{"formula": "Mo2SSe2Te", "sg": "P21/m", "case": "+1.2% biaxial strain in the (001) plane", "xc": "PBE+D3(BJ)", "calculated lowest direct bandgap [eV]": 1.223}